Simulation summary

| compound | symmetry | case | method | remark | formation energy per atom [eV per atom] | experiment |
|---|---|---|---|---|---|---|
| Mo₁₀B₄AsP | I422, #97 | - | SOGGA11 | - | -0.34 | - |
| Mo₃WSi₄Ge₄ | Immm, #71 | - | r2SCAN meta-GGA | - | -0.21 | - |
| BaAu₂SiS₂Se₂ | P2₁2₁2, #18 | - | DFT (PBEsol) | - | -0.80 | - |
| Cu₂₁Si₂Ge | Immm, #71 | - | r2SCAN meta-GGA | - | -0.02 | - |
| SrPd₃CuAg | P6₃/mmc, #194 | - | r2SCAN meta-GGA | - | -0.35 | - |
| Ca₄Au₃Bi | R-3m, #166 | - | r2SCAN+D3(BJ) | doubtful: it includes the strain energy of another functional's geometry | -0.87 | - |
| Rb2HfF6 | P-3m1 | - | OFR2 | doubtful: it includes the strain energy of another functional's geometry | -3.46 | - |
| CuIn2Sn2 | C2/c | - | r2SCAN meta-GGA | doubtful: it includes the strain energy of another functional's geometry | 0.04 | - |
| Nb₄Se₃S₃ | Pm, #6 | - | HSE06 hybrid DFT | - | -1.11 | - |
| Ni₂H | P-3m1, #164 | - | r2SCAN meta-GGA | - | 0.04 | NiH0.5 (alloy): formation enthalpy = -2.2 kJ/mol, or -0.0152 eV/atom (298 K, calorimetry) |
| ZnCr2Se4 | Fd-3m | - | DFT-LDA | - | -0.44 | - |
| Ga₃BP₄ | Pmm2, #25 | - | DFT (PBEsol) | - | -0.29 | - |
| ZrTiTe2Se2 | P2/m | - | DFT-LDA | doubtful: it includes the strain energy of another functional's geometry | -0.99 | - |
| BiSbSe₄ | P-1, #2 | - | DFT-LDA | doubtful: it includes the strain energy of another functional's geometry | -0.20 | - |
| GeSb2Te4 | Pbam | sheet, 1 layer | rev-vdW-DF2 | - | 0.10 | - |
| BaCaMg₄Au₆ | I4/mmm, #139 | - | PET-OMat-S (machine-learned potential) | - | -0.59 | - |
| La2W3O12 | C2/c | - | TM | doubtful: it includes the strain energy of another functional's geometry | -2.64 | formation enthalpy = -4540 kJ/mol, or -2.768 eV/atom |
| MgYIr₄ | F-43m, #216 | - | r2SCAN meta-GGA | - | -0.59 | - |
| Mn₂TiSe₄ | Cm, #8 | - | r2SCAN meta-GGA | - | -1.04 | - |
| BaMgAg | P4/nmm | - | SevenNet-l3i5 (machine-learned potential) | - | -0.23 | - |
| PbZn₂CdSSe₃ | Pmm2, #25 | - | DFT (PBEsol) | - | -0.50 | - |
| FeSi2 | Cmce | - | r2SCAN meta-GGA | - | -0.28 | formation enthalpy = -19.4 kcal/mol (β-lebeauite, 298 K) |
| zeta′-Au₅Sn | - | - | MACE-MPA-0 (machine-learned potential) | - | -0.03 | formation enthalpy = -34.8 kJ/mol (ζ′, hcp) |
| Ag₂HgSnS₃Te | Cm, #8 | - | HSE06 hybrid DFT | - | -0.29 | - |